## tetragonal Zn₂RuLa₃ in P4/mmm, -1.6% (001) biaxial strain
PBEsol results
density of states within about 0.2 eV of the Fermi energy: 1.013 states/eV per atom
elastic strain energy: 1.744 meV atom⁻¹
mean biaxial stress (tension positive): -0.829 GPa

## orthorhombic GaInFeMn in Pmmm, -3% (010) biaxial strain
PBEsol results
remark: doubtful: it relaxed to a cell whose proportions differ from the given one's by over 8%
density of states within about 0.2 eV of the Fermi energy: 0.650 states/eV per atom
mean carrier speed at the Fermi energy: 3.805 10⁵ m/s
spin polarization near the Fermi level: -48.20 %
largest on-site spin moment: 2.763 μB
elastic strain energy: 20.75 meV atom⁻¹
mean biaxial stress (tension positive): -8.594 GPa

## hexagonal CuLuGe in P6₃/mmc
PBEsol+D3(BJ) results
density of states within about 0.2 eV of the Fermi energy: 0.318 states/eV per atom

## tetragonal gallium phosphide in I4/m, pressurized to 1 GPa
LDA results
density of states within about 0.2 eV of the Fermi energy: 0.342 states/eV per atom

## ScLaAgCu in F-43m
HSEsol results
density of states within about 0.2 eV of the Fermi energy: 0.556 states/eV per atom

## ZrVB4 in Immm
r2SCAN+SOC results
density of states within about 0.2 eV of the Fermi energy: 0.380 states/eV per atom

## NaAu3SnTe4 in P-43m
MS1 results
remark: doubtful
density of states within about 0.2 eV of the Fermi energy: 0.486 states/eV per atom

## tetragonal LuGeTe in P4/nmm
r2SCAN results
density of states within about 0.2 eV of the Fermi energy: 0.426 states/eV per atom

## tetragonal ZnAuPtTi in I-4m2
HSE06 results
density of states within about 0.2 eV of the Fermi energy: 0.550 states/eV per atom
mean carrier speed at the Fermi energy: 5.474 10⁵ m/s

## hexagonal InCu in P6/mmm
optB86b-vdW results
density of states within about 0.2 eV of the Fermi energy: 0.344 states/eV per atom

## tetragonal AuCaSi₃ in I4mm
HSE06 results
density of states within about 0.2 eV of the Fermi energy: 0.202 states/eV per atom

## tetragonal Y₃Mg₅ in I4/mmm
AM05 results
density of states within about 0.2 eV of the Fermi energy: 0.804 states/eV per atom